Crystal	Symmetry	Theory	Mean atomic volume [Å3/atom]
TiTaO4	Cmmm	optB88-vdW	11.3